{"compound": "CrNaSe₂", "system": "(112̄0)-oriented film, about 8 Å thick (on the ordered crystal's own axes), with Hg for the outermost Na", "method": "PBEsol+U", "total magnetic moment per atom [Bohr magnetons per atom]": 0.6}
{"compound": "Co₅Pd", "space_group": "P6̄m2", "method": "DFT (PBE)", "DOS near EF (about ±0.4 eV) [states/eV per atom]": 0.995, "spin polarization near the Fermi level [%]": -63.58, "maximum atom-resolved spin moment [μB]": 1.768}